First-principles data

Formula  Space group  Method  Result  expt.
La3IrGa  C2/m  r2SCAN  calculated bandgap energy 0.00 eV  -
TiRh5Ga4  P4/mmm  r2SCAN  average Bader charge of Ti 1.48 e; average Bader charge of Rh -0.82 e; average Bader charge of Ga 0.65 e  -
Rb2SrF4  Pbca  r2SCAN  calculated bandgap energy 6.43 eV  -
Mg2Ir5InSi2  P4/mbm  r2SCAN  reflectance at a wavelength of 450 nm 48 %; reflectance at a wavelength of 550 nm 56 %; reflectance at a wavelength of 633 nm 58 %; reflectance at a wavelength of 650 nm 58 %  -
Li3CaVN3  R-3  r2SCAN shifted to the HSE06 gap  photon energy at which the direct absorption coefficient reaches 1 μm⁻¹ 3.66 eV; calculated blueshift of the absorption onset from the bandgap 0.02 eV; photon energy at which the direct absorption coefficient reaches 10 μm⁻¹ 3.71 eV; direct absorption coefficient at 589 nm 0.00 per μm; ideal solar cell efficiency η (thickness L = 0.5 μm, direct absorption) 0.7 %  -
Ca4AsNTe  Cmcm  r2SCAN+rVV10  average Bader charge of Ca 1.41 e; average Bader charge of As -2.09 e; average Bader charge of N -2.02 e; average Bader charge of Te -1.55 e  -
KFeSeS  C2  HSE06  calculated minimum vertical gap between the valence and conduction bands 2.36 eV  -
Mo8Ga40C  R-3  r2SCAN  number of electrons in occupied 2p states per C atom 3.1; occupied C 2p band center relative to the Fermi level -3.89 eV  -
BaAu2GeTe2S2  C2  r2SCAN+rVV10  formation energy -0.68 eV per atom  -
Ag2Al2Te3S  C2  r2SCAN+rVV10  centroid of the occupied Te 5p PDOS (E_VBM = 0) -2.50 eV; number of electrons in occupied 3p states per S atom 4.8; centroid of the occupied S 3p PDOS (E_VBM = 0) -3.80 eV  -
ScNb2Rh9  P4/mmm  r2SCAN  d_NN(Nb–Rh) 2.68 Å; first-neighbor distance r(Rh–Rh) 2.72 Å; d_NN(Sc–Rh) 2.74 Å  -
Na3HoI6  C2  r2SCAN+rVV10  number of electrons in occupied 5d states per Ho atom 1.8; number of electrons in occupied 5p states per I atom 5.5; centroid of the occupied I 5p PDOS (E_VBM = 0) -1.15 eV  -
15R-BaMnO3  R-3m  r2SCAN+U  formation energy -2.54 eV per atom  -
Ca2RuIrGe2  Ibam  r2SCAN  Ca 3d PDOS at E_F (states/eV/Ca atom) 0.56; Ru 4d PDOS at E_F (states/eV/Ru atom) 0.62; Ir 5d PDOS at E_F (states/eV/Ir atom) 0.38; Ge 4s PDOS at E_F (states/eV/Ge atom) 0.013; Ge 4p PDOS at E_F (states/eV/Ge atom) 0.34  -
RbRh5S8  C2/m  r2SCAN  G-modulus 35.7 GPa; Young's modulus 92.8 GPa; Poisson's ratio ν 0.30; density ρ 5.38 g cm⁻³; bulk modulus (K) 71.1 GPa; universal elastic anisotropy index 0.98  -
Dy3GaS6  Cmc21  r2SCAN  G-modulus 33.7 GPa; Young's modulus 87.4 GPa; Poisson's ratio ν 0.30; density ρ 5.47 g cm⁻³; bulk modulus (K) 71.0 GPa; universal elastic anisotropy index 0.45  density = 5.58 g/cm³ (orthorhombic, X-ray density)